First-principles data

With PET-OMAD-S (machine-learned potential), we obtain for Nb5CN4 [R-3m] a volume of 11 Å³/atom.

With AM05, we obtain for orthorhombic ZrTiGe<sub>2</sub> [#38] ((001)-plane biaxial strain: +2%, cell clamped out of plane) a density of states within about 0.2 eV of the Fermi level of 0.460 states/eV per atom.